DFT results

Calculations on PtPdSi2 (Pmn21, orthorhombic) (on the lattice of PtNiSi2) with LDA (VWN) yield a theoretical energy band gap of 0.00 eV. With PBE0@PBE, we obtain for In3GaAl2N6 (P3m1, trigonal) (+1.5% uniaxial strain along [1-100]) a theoretical lowest direct bandgap of 2.004 eV. Calculations on an ultrathin sheet of ordered Zr0.5Ti0.5AsBr with DFT-LDA (remark: doubtful) yield a density of states N(E) averaged over approximately E_F ± 0.2 eV of 0.310 states/eV per atom. Calculations on Li2ZrF6 (P-31m) (-1% biaxial strain in the (0001) plane) with RPBE (remark: doubtful) yield an electron effective mass m* of 4.93 m_e. Calculations on HgZn5O6 (P3m1, trigonal) with GGA-PBE yield a mean atomic volume of 13.2 Å^3/atom. Calculations on Cs2AgInCl6 double perovskite (Fm-3m) with GGA-PBE yield a theoretical energy band gap of 1.03 eV. With GGA-PBE, we obtain for ordered Mg0.375Cd0.25Zn0.375O (P3m1, trigonal) (+3% uniaxial strain along [1-100], other dimensions held) a hole eff. mass (directional harmonic avg.) of 0.740 m_e, a strain energy E_s of 5.553 meV per atom and a uniaxial normal stress (compression negative) of 4.613 GPa. Calculations on an ultrathin sheet of ZrSnSe4 with GGA-PBE yield an E_vac − E_F of 5.88 eV. Calculations on ordered Ge0.5Si0.5O2 (C2, monoclinic) (C2 order with 12% unlike pairs) with optB86b-vdW (remark: doubtful: it includes the strain energy of another functional's geometry) yield an E_form of -2.26 eV per atom. Calculations on Hf3V2Te10 (P-3m1, trigonal) with DFT-LDA (remark: doubtful: the average over energy may be far from the value at the Fermi level itself, and can even change the other way) yield a density of states N(E) averaged over approximately E_F ± 0.4 eV of 0.576 states/eV per atom. Calculations on Ta2NbC3 (P-3m1) (at 6 GPa) with DFT-LDA yield a N(E_F) of 0.283 states/eV per atom. Calculations on FeCO3 (R-3c) (at 5 GPa) with MACE-MPA-0 (machine-learned potential) yield a lowest q = 0 optical phonon frequency ν_opt (minus sign if imaginary) of 144.2 cm⁻¹. With r2SCAN meta-GGA, we obtain for alumotantite (AlTaO4) (+1.6% biaxial strain in the (010) plane) (remark: without LO-TO splitting) an ω_max(Γ) of 846 cm⁻¹. With PET-OMat-S (machine-learned potential), we obtain for NbW4 (C2/m, monoclinic) (remark: without LO-TO splitting) an ω_max(Γ) of 240 cm⁻¹. Calculations on AgInSTe (I212121) with PBE+D3 (remark: without LO-TO splitting) yield an ω_max(Γ) of 287 cm⁻¹. Calculations on Al4PSb3 (Pmm2) (-1% biaxial strain in the (001) plane) with GGA-PBE yield a strain energy E_s of 1.583 meV per atom and an average in-plane stress (tensile positive) of -0.929 GPa.